DFT results

formula & space group & case & method & remark & result \\
\hline
initially bare Ru(0001), after adsorbing 11.9 H per nm² & - & reaction H(g) → H(surface), 0.76 nm² cell & r2SCAN+rVV10 & this method missed its lab check & coverage-averaged reaction energy, 0 → this coverage -3.01 eV \\
Pt(111) slab, initially bare, with I surface coverage of 5.0 atoms per square nanometre & - & surface unit cell of 0.80 nm² & r2SCAN+rVV10 & r2SCAN+rVV10's magnetism here may be an artefact; this method missed its lab check on level shifts & electronic work function 4.45 eV; ΔΦ relative to the unmodified surface -1.34 eV \\
C in place of one Ni atom 1.6 Å below the Ni/Si-terminated NiSi(010) surface & - & axes b < a < c, C relaxes off the site & r2SCAN+rVV10 on rescaled rev-vdW-DF2 geometries & the same calculation in rev-vdW-DF2 missed its lab check on pure metals & substitution energy with C referenced to gas-phase CH$_4$ minus 2 H$_2$ and Ni to ferromagnetic bulk Ni 3.46 eV; segregation energy relative to the equivalent site 5.0 Å below the surface (negative if this site is favored) -1.26 eV \\
PtHg & P4/mmm & - & r2SCAN + Boltzmann transport with electron-phonon scattering & this method missed its lab check & phonon-limited electrical resistivity along a at 295 K 6.14 uOhm cm; electron-phonon resistivity at 295 K along [001] 2.95 uOhm cm; resistivity due to phonon scattering at T = 295 K (1/σ$_{avg}$, with σ averaged over directions) 4.51 uOhm cm; λ$_{mfp}$ at 295 K, from ρλ/ρ$_e$-ph 26.3 nm \\
AlN(10-10), with one OH on each top Al and one H on each top N, after replacing 6.5 OH per nm² by F & - & surface unit cell of 0.93 nm² & RPBE//r2SCAN+rVV10 & the starting surface has a lower form & change in the vacuum level from the unmodified surface, with potentials aligned deep in the slab 1.54 eV \\
rhombohedral Sb2Te3 & R-3m & interstitial P, with the pure elements as reservoirs & HSE & an unsure finite-size correction; a lower state may be missing; not checked against measurements & ΔH$_f$ (E$_F$ = E$_{VBM}$ + E$_g$/2) 1.67 eV; ground-state defect charge for E$_F$ − E$_V$ = E$_g$/2 -1 e; charge-state -1 formation energy (E$_F$ at the VB maximum) 1.89 eV \\
AlZr & Cmcm & Zr-on-Al antisite & RPBE + dilute-defect thermodynamics with r2SCAN vibrations & not checked against measurements & log10 of the equilibrium defect site fraction (per lattice site) at 400 °C, on-stoichiometry -8.8; log10 of the equilibrium defect site fraction (per lattice site) at 400 °C, 0.2 at.% Al excess -14.9; log10 of the equilibrium defect site fraction (per lattice site) at 400 °C, 0.2 at.% Zr excess -2.7 \\
L10 TiAl(111) with one adsorbed H atom per cell & - & surface unit cell of area 111 Å² & r²SCAN & - & mean length of the Ti–H bonds joining the added atoms to the substrate 1.92 Å \\
hydroxylated α-Al$_2$O$_3$(0001) with a bridging OH density of 15.3 nm⁻² & - & band of the bend of OH bonded to two Al (the 2nd highest in wavenumber of 4 such; 2 modes per cell) at the reacting site before the step O-H* + SiMe3Cl → O-SiMe3* + HCl, 1.4 nm² supercell & HSE06-D3(BJ) & not checked against measurements & IR intensity per cell from the dynamic dipole normal to the surface 19 km/mol \\
gas-phase dissociative electron attachment e⁻ + Si(NH2)(OMe)3 → Si(NH2)(OMe)2⁻ + OCH3 & - & - & ωB97M-V//ωB97X-D3(BJ) & not checked against measurements & minimum energy thermochemically required for the reaction at 0 K 3.99 eV \\
zinc blende AlAs & - & W-for-Al substitution, q = +1, spin state 2S = 2 & GGA-PBEsol & - & onsite force constant Φ$_{ii}$ of the tungsten atom along any direction 16.8 eV/Å² \\
ceria (CeO2) & Fm-3m & interstitial F & HSE & a lower state may be missing; the guest may have taken a host atom's site; this method missed its lab check & highest stable charge q 3 e \\
Mo & Im-3m & free-standing 0.67 nm thick (110) film, 3 atomic layers, with 7.1 F atoms/nm² adsorbed in an ordered layer on the top face, 300 K, current along [001] & PBEsol on rescaled r2SCAN geometries & not checked against measurements & Sharvin conductance per unit width 9.53 G₀/nm; area-specific ballistic conductance G$_{bal}$/A 1.11 ×10¹⁵ S/m²; ballistic conductance per unit area relative to bulk 0.848; relative conductivity σ/σ$_{bulk}$ (constant-τ approximation, same τ for both) 0.657; ballistic conductance relative to the clean film along the same crystal direction 0.717 \\
β-Si$_3$N$_4$ & - & pair made of a Si-on-N antisite and a N vacancy, q = -3, S = 1/2, 3-fold and 3-fold coordinated N sites with mean Si–N distances of 1.74 and 1.74 Å, approximate C1 symmetry & DD-PBE0 on HSE06 geometries & - & total net spin on nitrogen atoms 0.27 electrons; total net spin on silicon atoms 0.73 electrons \\
GaInZnO$_4$ & R3m & P-for-Zn substitution, ordered structure, +3 charge state, defect concentration 1×10²⁰ cm⁻³, electron-phonon scattering neglected & PBEsol (partly with r2SCAN force constants) + T-matrix and Boltzmann transport & the same calculation in r2SCAN missed its lab check on dopants that give free carriers; the defect's scattering is probably a little low; the real, disordered material conducts heat much less well & average defect scattering rate of 0.5 THz phonons from the force-constant difference alone 0.12 ns⁻¹; average defect scattering rate of 1 THz phonons from the force-constant difference alone 2.0 ns⁻¹; average defect scattering rate of 1.5 THz phonons from the force-constant difference alone 13 ns⁻¹; average defect scattering rate of 2 THz phonons from the force-constant difference alone 88 ns⁻¹; average defect scattering rate of 3 THz phonons from the force-constant difference alone 110 ns⁻¹; average defect scattering rate of 4 THz phonons from the force-constant difference alone 120 ns⁻¹ \\
gas-phase reaction HfCl3(NH2) → HfCl3 + NH2 & - & - & ωB97M-V//PBE0-D3(BJ) & not checked against measurements & enthalpy of bond dissociation at 298 K 446.7 kJ mol⁻¹; reaction Gibbs energy, Δ$_r$G, at T = 298 K and p = 1 bar 405 kJ mol⁻¹; reaction Gibbs energy, Δ$_r$G, at T = 500 K and p = 1 bar 377 kJ mol⁻¹; reaction Gibbs energy, Δ$_r$G, at T = 700 K and p = 1 bar 349 kJ mol⁻¹ \\
O vacancy with added N near the amorphous SiO$_2$/amorphous InGaZnO$_4$ interface (model 2) & - & in the amorphous InGaZnO$_4$, 1.2 Å away from interface 1 & TASK & one site in one model; shallow levels aren't counted & stable charge state q at E$_F$ = E$_V$ (amorphous InGaZnO$_4$) 3 e; stable defect charge for the Fermi level at the bottom of the conduction band of amorphous InGaZnO$_4$ -1 e \\
amorphous phase of In-Ga-Zn-O with 4:2:3 cation stoichiometry & - & O atom (bonded to 1 In, 1 Ga and 1 Zn; 3.47 Å from the defect) at an O vacancy (charge 0; the missing O was bonded to 2 In and 2 Zn; nearest metals In at 2.1 Å, Zn at 2.1 Å, Zn at 2.6 Å, In at 3.2 Å and In at 3.5 Å) & r²SCAN & not checked against measurements; a learned potential made the glass; it may ionize in a larger cell; includes a lasting rearrangement of the glass; with the core hole its sign may differ & initial-state contribution to the O 1s binding energy shift from the average over O atoms in the defect-free film 0.02 eV; initial-state ΔBE(O 1s) vs. the same atom without the defect 0.31 eV \\
a parallel bilayer of InSe in AbbA BccB stacking & - & under a vertical pressure of 0.5 GPa, sites lettered from the bottom, anions in capitals & LDA & not checked against measurements & computed electronic band gap 1.0 eV \\
Si(OEt)4 adsorbed on amorphous HfO2 with 6.7 OH per nm² & - & coverage 0.84 per nm², intact & rev-vdW-DF2//r2SCAN+rVV10 & not checked against measurements; one small patch, and a learned potential made the glass; a bond of the surface opens & adsorption energy E$_{ads}$ (negative = exothermic) -1.45 eV \\
4H-SiC & P6$_3$mc & Na-for-Si substitution, 4H structure, k site of the Si sublattice, charge state 0, 2S = 3, n$_{def}$ = 1e20 cm⁻³ & PBEsol (partly with r2SCAN force constants) + T-matrix and Boltzmann transport & the same calculation in r2SCAN missed its lab check; leaves out scattering by the defect's spin or reorientation; the change in the bonds probably reaches beyond the atoms calculated; from a small supercell, whose images affect the defect strongly & average defect scattering rate of 2 THz phonons from the force-constant difference alone 0.88 ns⁻¹; average defect scattering rate of 3 THz phonons from the force-constant difference alone 6.5 ns⁻¹; average defect scattering rate of 4 THz phonons from the force-constant difference alone 84 ns⁻¹; average defect scattering rate of 6 THz phonons from the force-constant difference alone 94 ns⁻¹; average defect scattering rate of 8 THz phonons from the force-constant difference alone 130 ns⁻¹; average defect scattering rate of 12 THz phonons from the force-constant difference alone 130 ns⁻¹ \\
gas-phase dissociation SnMe2Et⁺ → SnMe2⁺ + C2H5 & - & - & ωB97M-V//ωB97X-D3(BJ) & not checked against measurements & ΔE of dissociation at 0 K 2.90 eV \\
fcc Cu Σ5 (310)[001] symmetric tilt grain boundary with B segregant & - & interstitial impurity, 2.47 impurity atoms per nm² & r2SCAN + Landauer transport & this method missed its lab check on pure metals' clean boundaries; may not be converged & additional specific resistance due to the solute 0.076 fΩ m²; RA product 0.229 fΩ m²; mean electron reflectivity 20.8 %; Landauer conductance per unit area 0.9070 ×10¹⁵ S/m² \\
V2N & P-31m & interstitial Co & r²SCAN & not checked against measurements & heat of solution of Co from bulk cobalt 3.54 eV \\
GaAs (F-43m) with S on 6.25% of the As sites (1.4×10²¹ cm⁻³) & - & periodic array of neutral dopants, at the undoped r2SCAN lattice, no spin-orbit coupling & HSE06 on r2SCAN geometries & this method missed its lab check & computed bandgap shift upon doping, measured between the host-like band edges -0.130 eV \\
As on S's site in free-standing monolayer 1T-SnS2 & - & - & HSE & a lower bound, as the guest's own compounds aren't counted; not checked against measurements & formation enthalpy of the neutral defect in the Sn-rich limit, with the As chemical potential set by solid As 1.56 eV; formation enthalpy of the neutral defect in the S-rich limit, with the As chemical potential set by solid As 2.24 eV \\
amorphous In-Ga-Zn oxide (In:Ga:Zn = 5:1:6) & - & O atom (bonded to 3 In; to 2 In and 1 Zn without the defect; 1.52 Å from the defect) at interstitial H (charge -1; as a hydroxyl; nearest metals Zn at 2.3 Å, In at 2.6 Å, In at 2.8 Å, Zn at 2.9 Å and In at 2.9 Å) & HSE06 on r2SCAN geometries & such values missed their lab check; a learned potential made the glass; it may ionize in a larger cell; metals trap two of the electrons, and in HSE06 such forms are almost never as stable as charge +1 & ¹⁷O C_Q -3.11 MHz \\
Al-doped monoclinic HfO$_2$ (P21/c) with Al on 18.8% of cation sites and charge-compensating vacancies on 4.69% of O sites & - & cell and ions relaxed to zero stress, single Hf$_{26}$Al$_6$O$_{61}$ SQS cell & HSE06 on r2SCAN+rVV10 geometries & not checked against measurements; the polar phase is strongly distorted & HOMO energy relative to the polar Pca2_1 phase, anion-aligned 0.05 eV; conduction band edge relative to that of the polar Pca21 phase, with levels aligned at the anions 0.13 eV \\
argutite (GeO$_2$) & - & pair made of a N-for-O substitution and an O vacancy, in the q = -1 charge state & r²SCAN & - & Bader partial charge q on one oxygen atom lying 3.4 Å from the defect center -1.28 e; Bader partial charge q on one oxygen atom lying 3.6 Å from the defect center -1.28 e; Bader partial charge q on one oxygen atom lying 3.9 Å from the defect center -1.29 e \\
2H-WS$_2$ & P6$_3$/mmc & Ti-for-W substitution & r2SCAN+rVV10 with HSE06 band edges & this method missed its lab check & highest stable charge q 0.00 e; lowest charge state that is stable -2 e \\
wurtzite ZnO(0001) with a bridging hydroxyl coverage of 5.6 OH/nm² & - & reaction O-H* + SiH2Cl2 → O-SiH2Cl* + HCl (first ligand exchange), surface cell area 1.08 nm² & r2SCAN+rVV10 & other bonds change too; the polar slab has an unscreened field & ZPE contribution to the overall reaction energy, with reactants and products both at infinite separation -0.08 eV \\
gas-phase reaction WCl(OiPr)5 → WCl(OiPr)4 + OiPr & - & - & ωB97M(2)//PBE0-D3(BJ) & not checked against measurements & enthalpy of bond dissociation at 298 K 333.0 kJ mol⁻¹ \\